Computed values

compound & space group & system & functional & remark & result \\
\hline
bixbyite yttrium sesquioxide & - & complex of O-site F and Y-site Si (FO–SiY), charge -1, C1 symmetry, local vibrational mode: the 2nd highest of 2, mainly a stretch of O-Si & RPBE at r2SCAN's lattice & its lab check passed, but had no case like this & harmonic wavenumber ν̃ 693 1/cm \\
amorphous SiO2 with 4.1 OH per nm² & - & band of the bend of OH bonded to Hf (mixed with the torsion of OH bonded to Si; one mode per cell) at the reacting site before the step O-H* + O-Hf(OH)3* → (O)2Hf(OH)2* + H2O (earlier: HfCl4 binds at O-H and loses Cl as HCl, then H2O replaces the grafted group's Cl with OH, releasing HCl (three times)), 1.5 nm² cell & rev-vdW-DF2 & such values missed their lab check in r2SCAN+rVV10; one small patch, and a learned potential made the glass; less sure, as it couples to atoms that were held & band position (harmonic approximation) 637 1/cm \\
bare Ge(001)-2×1 & - & band of the wag of SiH2 bonded to Ge and Si (mixed with the twist of SiH2 bonded to Ge and Si; rock of SiH3 bonded to Si; one mode per cell) at the reacting site after the step Si2H6(g) → Si2H5* + H* (at neighbouring atoms of two dimers in one row (bare Ge and bare Ge)), lateral cell size 2.6 nm² & rev-vdW-DF2 & the product may have lower forms & band position (harmonic approximation) 635 1/cm \\
monoclinic zirconium(IV) oxide & P2_1/c & complex of O-site C and O-site N (CO–NO), charge +3, at a 3-fold site of O, C1 symmetry, local vibrational mode: the only one, mainly a stretch of N-C & r2SCAN meta-GGA & its lab check passed, but had no case like this & harmonic wavenumber ν̃ 2083 1/cm; harmonic LVM frequency (defect nitrogen as ¹⁵N instead of ¹⁴N) 2051 1/cm; harmonic LVM frequency (defect carbon as ¹³C instead of ¹²C) 2039 1/cm \\
zincite (zinc monoxide) & - & Zn-site Li (LiZn), charge -1, C3v symmetry, local vibrational mode: the highest of 2, 2-fold degenerate, in a phonon gap & r2SCAN meta-GGA & its lab check passed, but had no case like this & harmonic wavenumber ν̃ 353 1/cm; ω_harm (⁶Li substituted for ⁷Li at the defect Li) 356 1/cm \\
bare Cu(111) surface & - & band of the bend of CH bonded to two C and Cu (mixed with the bend of CH bonded to two C; the 3rd highest in wavenumber of 8 such; 2 modes per cell) at the reacting site after the step RuCp2 → Ru(C5H5)* + C5H5*, lateral cell size 0.9 nm² & rev-vdW-DF2 & such values missed their lab check in r2SCAN+rVV10; the product may have lower forms & intensity-weighted band center in the harmonic approximation 1027 1/cm \\
AlN(10-10) with 1 ML NH2 atop surface Al and 1 ML H atop surface N (one per site) & - & band of the N-C stretch of CH3 bonded to N (mixed with the C-C stretch of CH3 bonded to C; the 3rd highest in wavenumber of 3 such; 2 modes per cell) at the reacting site after the step N-H* + Hf(NEtMe)4 → N-Hf(NEtMe)3* + HNEtMe, lateral cell size 0.9 nm² & DFT (PBEsol) & the product may have lower forms & intensity-weighted band center in the harmonic approximation 987 1/cm \\
otherwise H-terminated Si(110) & - & band of the antisymmetric Ge-H stretch of GeH3 bonded to Ge (2 modes per cell) at the reacting site after the step Ge2H6(g) → GeH3* + GeH3* (at two bonded surface atoms (bare Ge and bare Ge)), lateral cell size 1.3 nm² & DFT (PBEsol) & the product may have lower forms & intensity-weighted band center in the harmonic approximation 2072 1/cm \\
β-Si3N4(0001) with 6.0 NH2 and 6.0 NH per nm² & - & band of the antisymmetric Mo-F stretch of F bonded to Mo (mixed with the torsion of NH2 bonded to Si; one mode per cell) at the reacting site after the step N-MoF5* + NH3 → N-MoF4(NH2)* + HF (earlier: MoF6 binds at N-H and loses F as HF; one surface proton had also moved), 1.5 nm² cell & r2SCAN+rVV10 & such values missed their lab check in r2SCAN+rVV10; the product may have lower forms; less sure, as it couples to atoms that were held & band position (harmonic approximation) 478 1/cm \\
bare Ir(111) surface & - & band of the rock of CH2 bonded to two C (the lower in wavenumber of 2 such; 2 modes per cell) at the reacting site after the step Ru(EtCp)2 → C14H17Ru* + H* (Ru(EtCp)2 dissociates at a C-H bond of an ethyl's CH3), lateral cell size 1.0 nm² & DFT (PBEsol) & such values missed their lab check in r2SCAN+rVV10; the product may have lower forms & intensity-weighted band center in the harmonic approximation 338 1/cm \\
bare Ru(0001) surface & - & band of the bend of CH bonded to two C and Ru (mixed with the C-C stretch of CH bonded to two C and Ru; the 4th highest in wavenumber of 7 such; 6 modes per cell) at the reacting site after the step RuCp2 → Ru(C5H5)* + C5H5*, lateral cell size 1.0 nm² & r2SCAN+rVV10 & such values missed their lab check in r2SCAN+rVV10; the product may have lower forms & intensity-weighted band center in the harmonic approximation 1052 1/cm; harmonic frequency with H replaced by D 774 1/cm \\
hexagonal gallium mononitride & - & complex of Ga-site B and Be at an interstitial site (B_{Ga}–Be_{i}), charge 0, C1 but nearly Cs symmetry, local vibrational mode: the 4th highest of 13 & r2SCAN meta-GGA & - & harmonic wavenumber ν̃ 848 1/cm; mode wavenumber in the harmonic approximation (defect B as B-10 rather than B-11) 851 1/cm \\
bare Pt(111) surface & - & band of the Mo-Cl stretch of Cl bonded to Mo (one mode per cell) at the reacting site after the step MoO2Cl2 → MoO2Cl* + Cl*, lateral cell size 1.1 nm² & rev-vdW-DF2 & such values missed their lab check in r2SCAN+rVV10; the product may have lower forms & band position (harmonic approximation) 404 1/cm \\
4H-SiC & P63mc & Mg on Si's site next to interstitial C, 4H polytype, charge +1, Cs symmetry, local vibrational mode: the 3rd highest of 8, mostly of atoms other than the defect's C and Mg & RPBE at r2SCAN's lattice & may lie within the host's longitudinal optical band & harmonic wavenumber ν̃ 971 1/cm \\
OH-terminated amorphous InGaZnO4 (6.9 OH nm⁻²) & - & band of the Ga-O stretch of O bonded to Ga and Si (mixed with the symmetric Si-C stretch of CH3 bonded to Si; Si-O stretch of O bonded to Ga and Si; one mode per cell) at the reacting site before the step O-H* + O-SiMe2(NMe2)* → (O)2SiMe2* + HNMe2 (earlier: SiMe2(NMe2)2 binds at O-H and loses NMe2 as HNMe2), lateral cell size 1.2 nm² & DFT (PBEsol) & such values missed their lab check in r2SCAN+rVV10; one small patch, and a learned potential made the glass & band position (harmonic approximation) 480 1/cm \\
A-lanthanum sesquioxide & - & complex of La-site Si and H at an interstitial site (Si_{La}–H_{i}), charge +2, C1 but nearly Cs symmetry, local vibrational mode: the 5th highest of 7, mainly a stretch of O-Si & r2SCAN meta-GGA & its lab check passed, but had no case like this; may depend on the cell's size and k-points & harmonic wavenumber ν̃ 806 1/cm; ω_harm (defect ²⁸Si → ³⁰Si) 801 1/cm; harmonic wavenumber after ¹⁶O → ¹⁸O isotopic substitution of one oxygen atom 1.67 Å from the defect's silicon 776 1/cm \\
hydroxylated m-HfO2(-111) surface (OH coverage: 2.3 nm⁻² terminal, 2.3 nm⁻² bridging) & - & band of the bend of OH bonded to Hf (one mode per cell) at the reacting site before the step O-H* + SiH3(NSi2H6) → O-SiH3* + disilazane, lateral cell size 1.3 nm² & rev-vdW-DF2 & such values missed their lab check in r2SCAN+rVV10 & band position (harmonic approximation) 682 1/cm \\
theta-aluminum(III) oxide & - & complex of Al-site Si and H at an interstitial site (Si_{Al}–H_{i}), charge 0, C1 symmetry, local vibrational mode: the 3rd highest of 3, a bend or wag of H across its bonds to Si and Al & r2SCAN meta-GGA & - & harmonic wavenumber ν̃ 1327 1/cm \\
TiN(111), with a full layer of O in the places of the next N, and H on one O in three & - & band of the O-H stretch of OH bonded to three Ti (3 modes per cell) at the reacting site before the step O-H* + MoO2Cl2 → O-MoO2Cl* + HCl, 0.9 nm² cell & rev-vdW-DF2 & such values missed their lab check in r2SCAN+rVV10; an idealized termination & intensity-weighted band center in the harmonic approximation 3647 1/cm \\
2H-moly disulfide & - & complex of Mo-site Nb and S-site O (NbMo–OS), 2H polytype, at the measured lattice, charge -1, Cs symmetry, local vibrational mode: the highest of 4 & RPBE & - & harmonic wavenumber ν̃ 529 1/cm \\